DFT results

CdRb2F4(001) surface (I4/mmm, no. 139), 20.7 Å film by LDA+SOC → IP 5.9 eV
gamma-MnSe(10-10) surface, 3.6 Å film by HSE06 (remark: not the ground state) → IP 5.3 eV
TlNO2(10-10) surface (P3_121, no. 152), 15.9 Å film by r²SCAN → IP 5.5 eV
SnPbPo2(11-20) surface (R-3m, no. 166), 9.2 Å film by HISS → IP 4.8 eV
ordered In0.5GaAl0.5O3(001) surface (C2/c, no. 15), 10.4 Å film by LDA → IP 7.0 eV
HfCu2BaSe4(001) surface (I222, no. 23), 12.7 Å film by PBEsol → IP 5.2 eV
CrPS3Te, cobalt substitutional on chromium in a sheet, 1 in 6 by LDA → IP 5.6 eV
Ni3TlO6(010) surface (C2/m, no. 12), 8.4 Å film by PBEsol → IP 5.6 eV
TaO2(010) surface (P2_1/c, no. 14), 4.8 Å film by HSE06 → IP 5.1 eV
In4GaAs3Sb2 (Cm), (010) surface, 6.6 Å film by N12-SX → IP 5.0 eV
CsHSe, (100) film, about 10 Å thick (on the ordered crystal's own axes), with Tl for the outermost Cs by PBEsol → IP 4.8 eV
CdI2 (P-3m1), sheet, 2 layers by HSE06+D3 → IP 7.0 eV
AlSiCN(11-20) surface (P3m1, no. 156), 9.3 Å film by HSEsol → IP 5.9 eV
CoAgCl3 (Cmc2_1, no. 36), two-dimensional crystal, 2 layers by r²SCAN+rVV10 (remark: not the ground state) → IP 6.6 eV
Sr2IrNiO6 (I4/m), (100) surface, 10.9 Å film by HSE06 → IP 5.1 eV
SnCdTlKTe4(010) surface (I222, no. 23), 4.2 Å film by HSE06 → IP 5.8 eV
InCdRbCl6(11-20) surface (P312, no. 149), 10.0 Å film by N12 → IP 7.2 eV
ordered In0.75Ga0.25P0.25As0.75(010) surface (Cm, no. 8), 4.2 Å film by PBEsol+D3 → IP 5.2 eV
V2Mg3O8(0001) surface (R-3m, no. 166), 13.7 Å film by PBEsol → IP 7.0 eV
AlGa2PAs2(010) surface (Imm2, no. 44), 11.9 Å film by MS2 → IP 5.4 eV
RhAsTe, (001)-cut slab, about 12 Å thick, with P for the outermost As by PBEsol → IP 4.8 eV
ZrTeHI (R3m, no. 160), two-dimensional crystal, 2 layers by HSE06+D3(BJ) (remark: doubtful) → IP 3.6 eV
Mg2GeO4(010) surface (Pbam, no. 55), 9.0 Å film by PBEsol → IP 6.5 eV
WZnN2(11-20) surface (P6_3/mmc, no. 194), 5.8 Å film by r²SCAN → IP 3.9 eV